(11-20)-oriented SnCSi6 surface (space group R3m), 11.3 Å thin film | DFT (PBEsol) | E_vac − E_F: 4.3 eV
Ge3Si3N8 (space group R3), substitutional Sb impurity at the Ge site, substitution level 1/6 | mBJ | total magnetic moment per cell: 1 μ_B | max. atomic spin moment m_s: 0.232 μ_B
(001)-oriented HfNb2O6 surface (space group P4_2/mnm), 13.4 Å thin film | hybrid DFT (HSE06) (remark: doubtful: the cells may differ in a second way, such as a distortion that only some of them made, so their differences needn't come from the stated change) | E_vac − E_F: 3.4 eV
GaTe (space group R3m), two-dimensional structure, 2 monolayers | r2SCAN+D3(BJ) | valence band maximum below the vacuum level: 5.1 eV [measured: GaTe (C2/m): ionisation energy 4.95 eV]
AlGaPSb (space group R3m) | DFT (PBEsol) | lattice parameter a: 4.089 Å | c-axis lattice parameter: 20.14 Å | crystallographic density D_x: 4.261 g/cm³ | mean distance to the closest neighbouring atom: 2.437 Å | closest atom–atom distance: 2.362 Å
PbSiC2 (space group P3m1), neutral Li in an interstitial position, supercell size: 36 atoms, reference: pure elements | DFT (r2SCAN) (remark: doubtful: it includes the strain energy of another functional's geometry) | ΔE_f: 0.9 eV
Ge2Se3S (space group C2) | DFT (PBEsol) | mean atomic volume: 26 Å³ per atom
cinnabar-type HgSe (space group P3121), neutral Se-on-Hg antisite, 24-atom cell, Se-rich | DFT (PBE) (remark: doubtful: it includes the strain energy of another functional's geometry) | ΔE_f: 0.8 eV
WSSe, neutral S on the W site in a sheet, supercell size: 36 atoms, reference: pure elements | revPBE (remark: doubtful: it includes the strain energy of another functional's geometry) | ΔE_f: 6.3 eV
MoWS4 (space group P-6m2), neutral W on the Mo site, supercell size: 24 atoms, reference: pure elements | PET-MAD-S 1.6+D3(BJ) (machine-learned potential) | ΔE_f: 0.2 eV
Ga3InSe3S (space group P3m1), substitutional Al impurity at the In site, substitution level 1/4 | HSE06@PBE | calculated max. energy gap near E_F: 1.490 eV | calculated energy gap between occupied and unoccupied states: 1.490 eV
(0001)-oriented hexagonal diamond Si surface (space group P6_3/mmc), d_slab = 15.9 Å, hydrogen termination | DFT (PBE) | CBM depth below vacuum: 3.9 eV
(100)-oriented Ga3AsP2 surface (space group Cmc2_1), 17.5 Å thin film | vdW-DF-cx | CBM depth below vacuum: 3.7 eV
GaLi5N2Te (space group P4/mmm), substitutional Sb impurity at the Te site, substitution level 1/4 | DFT (PBEsol) (remark: doubtful: the moment doesn't fit the electron count, so bands are partly filled on this k-mesh) | total magnetic moment per cell: 0.851 μ_B | max. atomic spin moment m_s: 0.134 μ_B
(001)-oriented TaZr2C2N surface (space group I4/mmm), 13.7 Å thin film | DFT (r2SCAN) | DOS within ~0.2 eV of E_F: 0.328 states/eV per atom
(100)-oriented Mo4W surface (space group C2/m), 19.4 Å thin film | MACE-MPA-0 (machine-learned potential) | surface formation energy: 3.2 J m⁻²